DFT results

When butanoic acid adsorbed on methylated amorphous SiO₂ with 2.8 Si-CH₃/nm² and 1.4 OH/nm² (model of SiOCH) (1.45 nm² of surface per supercell) is calculated with ωB97M-V//r²SCAN+rVV10 (remark: not checked against measurements; one patch of a glass that a learned potential made; the slab may have a lower form), the adsorption energy for molecular (undissociated) adsorption, negative if favourable is -0.97 eV.